[B2GP-PLYP-D3(BJ)//ωB97X-D3(BJ)] dissociative electron attachment to gas-phase GeCl(NH2)3 producing GeCl(NH2)2⁻ and NH2 (remark: not checked against measurements): 0 K thermochemical threshold energy = 1.29 eV
[r2SCAN + T-matrix and Boltzmann transport] 4H-carborundum (P63mc), Si-site B, 4H phase, 1×10²⁰ cm⁻³ defects on Si h sites, charge state -1, without free-carrier scattering, orientationally averaged (remark: this method missed its lab check on dopants that give free carriers; the defect's scattering is probably a little low): kL (T = 200 K) = 737 W/m-K, kL (T = 400 K) = 237 W/m-K, kL (T = 600 K) = 142 W/m-K
[harmonic transition-state theory on r2SCAN+rVV10//rev-vdW-DF2] reaction Ti(N(CH3)2)2(NH2)Cl2* → Ti(N(CH3)2)2(NH)Cl2* + H* on N/Ti-terminated TiN(100) (remark: the same calculation in rev-vdW-DF2 missed its lab check on barriers): log10 of the rate constant of the forward reaction in s⁻¹ at 200 °C = 1.6, log10 of the rate constant of the forward reaction in s⁻¹ at 300 °C = 3.5, log10 of the rate constant of the forward reaction in s⁻¹ at 400 °C = 4.9, log10(k_rev/s⁻¹) at 300 °C, per site at unit coverages = 5.5
[rev-vdW-DF2] MoO(HCl)NCl2 adsorbed on Mo/N-terminated β-Mo2N(001) (remark: some starts fell apart, so it may be short-lived): shortest bond from adsorbate Mo to surface Mo = 2.69 Å, closest Cl(ads)–Mo(surf) contact = 2.45 Å, closest N(ads)–Mo(surf) contact = 1.97 Å, closest O(ads)–Mo(surf) contact = 1.94 Å, longest molybdenum-chlorine bond length in the adsorbate = 2.87 Å, Cl–H bond length in the adsorbate = 1.31 Å
[r2SCAN-D4/SMD//B3LYP-D4] the aqueous cleavage of the Ge-Ge bond of GeH3-GeH3 (a cluster model of germanium) by HF2⁻, 3 further explicit waters, etchant at 1 mol/L, direct path with no adduct (remark: this method missed its lab check; rough, as its top isn't a saddle; ωB97M-V's barriers for Ge and SiGe are far above those from measured etch rates): Gibbs free energy barrier at 25 °C (largest rise from the reactants or any preceding minimum) = 148.4 kJ/mol, base-10 logarithm of the per-bond Eyring rate in s⁻¹ at 25 °C and an etchant concentration of 1 mol L⁻¹ = -13.2
[r2SCAN+rVV10] h-BN-like GaN with 33.3% Sc substitution on the cation sublattice, layers constrained to be planar, epitaxially strained to the (0001) plane of the wurtzite phase at -1% biaxial strain, single Ga32Sc16N48 SQS: volume/cation = 22.73 Å³, c/a axial ratio = 1.507, half the trace of the in-plane stress tensor (tensile positive) = -25.7 GPa
[r2SCAN+rVV10] 2H-WS2 (P63/mmc), N on S's site: number of unpaired electrons in the 0 charge state = 1, number of unpaired electrons in the -1 charge state = 0.0, N local moment for q = 0 (PAW sphere) = 0.14 μB
[G₀W₀@r2SCAN + r2SCAN relaxation energies] YAG (yttrium aluminum garnet), Y-site Si (remark: a charge may not be stable; the host's gap may be too narrow; not converged with the cell's size; not checked against measurements): ε(0/-) − Ev = 5.09 eV
[PBEsol + Kubo-Greenwood] IrSi (iridium monosilicide) (Pnma), site-exchange disorder, direction-averaged, atomic motion neglected, long-range order 0.76, ordered limit 1, random limit 0 (remark: not checked against measurements; the true value may be far higher, owing to localization; part may come from the host's own distortion; the lattice partly rebuilt itself on relaxing; a cell changed shape, which a film might not allow): electrical resistivity in the T → 0 limit = 329 micro-ohm cm
[TASK on r2SCAN+rVV10 geometries] short-circuited metal-insulator-metal stack (metal: Pt(001), insulator: wurtzite AlN(0001)), 8-cation-layer film, fcc Pt electrodes strained to the film's lattice, monodomain, sharp interfaces (remark: the same calculation in HSE06 missed its lab check): electron Schottky barrier height with polarization pointing away from the interface = 4.35 eV, Φn (P pointing toward the interface) = 4.55 eV, hole Schottky barrier height with polarization pointing away from the interface = 1.66 eV, hole barrier Φh at the interface with positive bound polarization charge = 1.46 eV
[binary-encounter-Bethe (BEB) theory on Hartree-Fock orbitals with an ωB97M-V threshold] gaseous MoCp2(OMe), name: bis(cyclopentadienyl)(methoxo)molybdenum (remark: not checked against measurements; Hartree-Fock's electronic state may differ from DFT's): total electron-impact ionization cross section at 50 eV = 29.3 Å², total electron-impact ionization cross section at 70 eV = 31.1 Å², total electron-impact ionization cross section at 100 eV = 30.4 Å², total electron-impact ionization cross section at 200 eV = 24.3 Å², total electron-impact ionization cross section at 500 eV = 14.3 Å², total electron-impact ionization cross section at 1000 eV = 8.72 Å²
[r2SCAN + T-matrix and Boltzmann transport] B3 aluminium antimonide, O interstitial, 1×10²⁰ cm⁻³ of defects in the -2 charge state, neglecting phonon-carrier scattering (remark: this method missed its lab check on dopants that give free carriers; the defect's scattering is probably a little low): lattice thermal conductivity κL at 300 K with the defect modeled as a massless force-constant perturbation = 18.6 W/m-K
[ωB97M-V//ωB97X-D3(BJ)] gas-phase dissociative ionization e⁻ + TeH(SMe) → Te(SMe) + H⁺ + 2 e⁻ (remark: not checked against measurements): 0 K thermochemical threshold energy = 15.98 eV
[DFT-PBEsol] otherwise hydrogen-terminated Si(110) surface, band of the rock of CH3 bonded to Si (mixed with the wag of SiH2 bonded to C and Si; Si-C stretch of CH3 bonded to Si; the lower in wavenumber of 2 such; one mode per cell) at the reacting site after the step SiH3CH3(g) → SiH2CH3* + H* (at two bonded surface atoms (bare Si and bare Si)), cell area 1.3 nm² (remark: not checked against measurements; the product may have lower forms): IR intensity per cell with the field normal to the surface = 10 km/mol
[hybrid DFT (HSE06)] zinc-blende AlP (F-43m), B on P's site, with the pure elements as reservoirs (remark: not checked against measurements): E_form (EF at midgap) = 4.13 eV, lowest-formation-energy charge state at midgap = -1 e, defect formation energy at the valence band maximum (q = 0) = 4.60 eV, defect formation energy at the valence band maximum (q = -1) = 5.27 eV, defect formation energy at the valence band maximum (q = -2) = 6.61 eV
[DFT-PBEsol] polar orthorhombic (Pca21) ZrO2 with Y on 6.25% of the cation sites, Ce on 3.12% of the cation sites and compensating vacancies on 1.56% of the O sites, stress-free, one quasi-random Zr29Y2CeO63 cell, single domain, axis 1 the long one and 3 along the polarization as counted from fluorite (remark: not checked against measurements): C11 = 341 GPa, C22 = 362 GPa, C33 = 359 GPa, C23 = 125 GPa, C13 = 115 GPa, C12 = 141 GPa
[DFT (r2SCAN)] underdense amorphous InGaZnO4 of density 5.53 g/cm³, Ga atom (bonded to 4 O; 3.53 Å from the defect) at an O vacancy (charge 0; the missing O was bonded to 2 In and 1 Ga; nearest metals Ga at 1.8 Å, In at 1.8 Å, In at 2.7 Å, Ga at 2.9 Å and Zn at 3.3 Å) (remark: such values missed their lab check; a learned potential made the glass): ⁷¹Ga C_Q = 22.0 MHz, asymmetry parameter η of the electric field gradient tensor = 0.45
[r2SCAN+rVV10] Co(0001) with a terrace I coverage of 4.8 nm⁻², etch step *CoI + *I → CoI2(g) (the Co is an adatom, and takes I from the terrace), 0.84 nm² surface cell (remark: other bonds change too): Bader charge of the reacting I at the TS = -0.28 e
[DFT-PBEsol] Ca,Nb co-doped antipolar orthorhombic Pbca Hf0.5Zr0.5O2 with 6.25% Ca and 12.5% Nb on the cation sites, zero stress, one Hf13Zr13Nb4Ca2O64 special quasirandom structure (SQS) (remark: not checked against measurements): shortest pseudocubic lattice parameter = 5.002 Å, intermediate axis length of the pseudocubic unit cell = 5.063 Å, longest pseudocubic lattice parameter = 5.233 Å
[r2SCAN-D4//ωB97X-D3(BJ)] gas-phase dissociation MoO(acac) → Mo(acac) + O, acac: acetylacetonato (remark: not checked against measurements; a ground state's spin is unsure): bond dissociation energy (BDE) at 0 K = 7.30 eV
[DFT (r2SCAN)] amorphous Ga2O3, O atom (bonded to 4 Ga; to 3 Ga without the defect; 3.76 Å from the defect) at interstitial H (charge -1; as a hydroxyl; nearest metals Ga at 2.2 Å, Ga at 2.7 Å, Ga at 3.0 Å, Ga at 3.2 Å and Ga at 3.3 Å) (remark: such values missed their lab check; a learned potential made the glass; metals trap two of the electrons, and in HSE06 such forms are almost never as stable as charge +1; includes a lasting rearrangement of the glass): C_Q(¹⁷O) = -3.90 MHz, asymmetry parameter η of the electric field gradient tensor = 0.82
[ωB97M-V//ωB97X-D3(BJ)] the gas-phase dissociation c-C5F8⁻ → C5F7⁻ (SMILES F[C]1C(F)=C(F)C(F)(F)C1(F)F) + F, parent molecule: octafluorocyclopentene (remark: not checked against measurements): D(0 K) = 3.08 eV
[r2SCAN+rVV10] Co(MeCp)2 adsorbed on α-cristobalite SiO2(101) with 4.9 single silanols per nm², associative (non-dissociative) adsorption at 0.61 nm⁻² (remark: this method missed its lab check): adsorption energy (negative if bound) = -0.79 eV
[hybrid DFT (HSE06)] monoclinic zirconium oxide, O-site S, 3-coordinate O site, mean O–Zr bond length 2.09 Å, spin-only moments 0 μB (charge +6) and 1 μB (charge +5), charge +5 in a higher-lying local minimum (remark: it has rearranged away from the named sites; one charge is never the lowest (negative U); an unsure charge correction; the host also self-traps holes; such values missed their lab check): emission FWHM at 0 K for hole capture in charge state +5 = 0.55 eV
[PBE0-D3(BJ)//ωB97X-D3(BJ)] reactant complex of the gas-phase reaction CH3C(O)OH + SiCl(OSiH3)3 → HCl + Si(OSiH3)3(OC(O)(CH3)), singlet; second reactant: a molecular model of a chloride; surface modeled: silica (remark: not checked against measurements): ΔH(298 K) relative to separated reactants = -34.8 kJ/mol
[r2SCAN+rVV10] a free-standing (110) film of 8 cation layers cut from monoclinic (P21/c) Hf0.5Zr0.5O2, Hf and Zr in alternate planes, 2×1 cell, bare (remark: not checked against measurements): mean cation–anion bond length in cation layer 7 (numbered from the higher-vacuum-level side) = 2.129 Å, mean cation–anion bond length in cation layer 8 (numbered from the higher-vacuum-level side) = 2.072 Å
[HSE06 (partly with r2SCAN force constants) + T-matrix and Boltzmann transport] alpha-Al2O3 (R-3c), Bi on Al's site, neutral, 1e20 defects/cm³ (remark: the same calculation in r2SCAN missed its lab check): average defect scattering rate of 2 THz phonons from mass contrast alone = 6.6 ns⁻¹, average defect scattering rate of 3 THz phonons from mass contrast alone = 150 ns⁻¹, average defect scattering rate of 4 THz phonons from mass contrast alone = 480 ns⁻¹, average defect scattering rate of 6 THz phonons from mass contrast alone = 75 ns⁻¹, average defect scattering rate of 8 THz phonons from mass contrast alone = 67 ns⁻¹, average defect scattering rate of 12 THz phonons from mass contrast alone = 42 ns⁻¹
[ωB97M-V//ωB97X-D3(BJ)] gaseous ZnMe(vinyl), name: methyl(vinyl)zinc: E(cation//cation) − E(cation//neutral) = -0.53 eV
[DFT (r2SCAN)] Al (Fm-3m), V on Al's site at the coherent twin boundary on (111): nearest-neighbour distance of V at the site closest to the fault plane = 2.782 Å, dNN(V) far from the fault = 2.775 Å, ΔV_rel at a site remote from the fault plane = -3.1 Å³
[a collision-limit estimate on PBE0-D3(BJ)] gas-phase reaction Ru(Me-amd)2 → Ru(Me-amd) + Me-amd, Me-amd: N,N'-dimethylacetamidinato (remark: not checked against measurements; a ground state's spin is unsure): log10(k∞,max/s⁻¹) at 200 °C = -26.8, log10(k∞,max/s⁻¹) at 300 °C = -18.5, log10(k∞,max/s⁻¹) at 400 °C = -12.7
[r2SCAN+rVV10] bare W(110), reaction C7H5O* + H2O → benzaldehyde + OH* at a full inhibitor layer of benzaldehyde (bound by benzaldehyde → C7H5O* + ½ H2; 2.0 per nm²), 1.48 nm² cell (remark: this method missed its lab check on layers' densities and losses): ΔE‡ relative to the separated reactants = -0.05 eV, E(adsorbed products) − E(separated reactants) = -1.51 eV, E(separated products) − E(separated reactants) = 3.34 eV, reaction energy including product desorption, relative to the separated reactants, with the surface annealed = 3.01 eV, reaction energy for desorption of the gaseous product = 4.85 eV
[optB88-vdW//PBE0-D3(BJ)] gas-phase reaction Hf(N(CH3)2)4 → Hf(N(CH3)2)3(CH3N) + CH3 (remark: not checked against measurements): reaction enthalpy ΔrH at T = 298 K = 317.3 kJ/mol